Computed values

TmNiGa (space group Pnma, #62)
functional: DFT-r2SCAN
Ni-site Vzz: 4.15 ×10²¹ V/m²
quadrupole asymmetry parameter for nickel: 0.48
magnitude of CQ(Ni): 16.3 MHz
highest nuclear quadrupole resonance frequency of nickel: 8.44 MHz
Ga-site Vzz: 6.13 ×10²¹ V/m²
quadrupole asymmetry parameter for gallium: 0.07

CuAs2F8 (space group C2/m, #12)
functional: r2SCAN+U+rVV10
Cu-site Vzz: 16.4 ×10²¹ V/m²
quadrupole asymmetry parameter for copper: 0.36
magnitude of CQ(Cu): 87.5 MHz
highest nuclear quadrupole resonance frequency of copper: 44.7 MHz
As-site Vzz: -24.4 ×10²¹ V/m²
quadrupole asymmetry parameter for arsenic: 0.38

YCuGe (space group P6_3/mmc, #194)
functional: DFT-r2SCAN
Y-site Vzz: -1.04 ×10²¹ V/m²
quadrupole asymmetry parameter for yttrium: 0.00
Cu-site Vzz: 6.99 ×10²¹ V/m²
quadrupole asymmetry parameter for copper: 0.00
magnitude of CQ(Cu): 37.2 MHz
highest nuclear quadrupole resonance frequency of copper: 18.6 MHz

Ca4InSnP2 (space group Amm2, #38)
functional: r2SCAN+rVV10
In-site Vzz: -4.35 ×10²¹ V/m²
quadrupole asymmetry parameter for indium: 0.74
magnitude of CQ(In): 81.3 MHz
highest nuclear quadrupole resonance frequency of indium: 12.9 MHz
Sn-site Vzz: 11.0 ×10²¹ V/m²
quadrupole asymmetry parameter for tin: 0.30

Ag4Cl3F2 (space group C2/c, #15)
functional: DFT-r2SCAN
F-site Vzz: 9.63 ×10²¹ V/m²
quadrupole asymmetry parameter for fluorine: 0.23

Sc4MgPdCu2 (space group R-3m, #166)
functional: DFT-r2SCAN
Mg-site Vzz: -0.71 ×10²¹ V/m²
quadrupole asymmetry parameter for magnesium: 0.00
magnitude of CQ(Mg): 3.44 MHz
highest nuclear quadrupole resonance frequency of magnesium: 1.03 MHz
Pd-site Vzz: 2.96 ×10²¹ V/m²
quadrupole asymmetry parameter for palladium: 0.00

C13H10ClN3OS (space group P-1)
functional: r2SCAN+rVV10
O-site Vzz: -15.2 ×10²¹ V/m²
quadrupole asymmetry parameter for oxygen: 0.08
magnitude of CQ(O): 9.43 MHz
highest nuclear quadrupole resonance frequency of oxygen: 2.82 MHz
S-site Vzz: 20.0 ×10²¹ V/m²
quadrupole asymmetry parameter for sulfur: 0.92

RbTlZrBr6 (space group P-31c)
functional: r2SCAN+rVV10
Zr-site Vzz: 0.121 ×10²¹ V/m²
quadrupole asymmetry parameter for zirconium: 0.00
magnitude of CQ(Zr): 0.517 MHz
highest nuclear quadrupole resonance frequency of zirconium: 0.155 MHz
Br-site Vzz: 12.8 ×10²¹ V/m²
quadrupole asymmetry parameter for bromine: 0.56

La3Pd6Zn2 (space group Im-3m, #229)
functional: DFT-r2SCAN
La-site Vzz: 10.9 ×10²¹ V/m²
quadrupole asymmetry parameter for lanthanum: 0.00
magnitude of CQ(La): 54.4 MHz
highest nuclear quadrupole resonance frequency of lanthanum: 11.7 MHz
Pd-site Vzz: 13.4 ×10²¹ V/m²
quadrupole asymmetry parameter for palladium: 0.71

KLiS (space group P63/mmc)
functional: DFT-r2SCAN
K-site Vzz: -1.77 ×10²¹ V/m²
quadrupole asymmetry parameter for potassium: 0.00
magnitude of CQ(K): 2.57 MHz
highest nuclear quadrupole resonance frequency of potassium: 1.29 MHz
Li-site Vzz: 0.38 ×10²¹ V/m²
quadrupole asymmetry parameter for lithium: 0.00

PdAg2Zn (space group P4/mmm, #123)
functional: DFT-r2SCAN
Zn-site Vzz: 2.36 ×10²¹ V/m²
quadrupole asymmetry parameter for zinc: 0.00
magnitude of CQ(Zn): 6.96 MHz
highest nuclear quadrupole resonance frequency of zinc: 2.09 MHz

Cs2KIrF6 (space group Fm-3m, #225)
functional: DFT-r2SCAN
Cs-site Vzz: 0.00 ×10²¹ V/m²
K-site Vzz: 0.00 ×10²¹ V/m²
Ir-site Vzz: 0.00 ×10²¹ V/m²
F-site Vzz: 14.3 ×10²¹ V/m²
quadrupole asymmetry parameter for fluorine: 0.00

Ba6RhAgAu (space group P-31c)
functional: DFT-r2SCAN
Ba-site Vzz: -5.80 ×10²¹ V/m²
quadrupole asymmetry parameter for barium: 0.87
magnitude of CQ(Ba): 33.1 MHz
highest nuclear quadrupole resonance frequency of barium: 18.5 MHz
Rh-site Vzz: 0.38 ×10²¹ V/m²
quadrupole asymmetry parameter for rhodium: 0.00

MgIr3B (space group P-62m, #189)
functional: DFT-r2SCAN
Mg-site Vzz: 0.94 ×10²¹ V/m²
quadrupole asymmetry parameter for magnesium: 0.72
magnitude of CQ(Mg): 4.53 MHz
highest nuclear quadrupole resonance frequency of magnesium: 1.25 MHz

Ag4HfSe4 (space group I-42m, #121)
functional: r2SCAN+rVV10
Hf-site Vzz: 3.25 ×10²¹ V/m²
quadrupole asymmetry parameter for hafnium: 0.00
magnitude of CQ(Hf): 265 MHz
highest nuclear quadrupole resonance frequency of hafnium: 56.8 MHz
Se-site Vzz: -3.37 ×10²¹ V/m²
quadrupole asymmetry parameter for selenium: 0.13

AgCrO4 (space group P2_1/c, #14)
functional: DFT-r2SCAN
Ag-site Vzz: -7.71 ×10²¹ V/m²
quadrupole asymmetry parameter for silver: 0.49
Cr-site Vzz: -2.17 ×10²¹ V/m²
quadrupole asymmetry parameter for chromium: 0.57
magnitude of CQ(Cr): 7.86 MHz
highest nuclear quadrupole resonance frequency of chromium: 4.14 MHz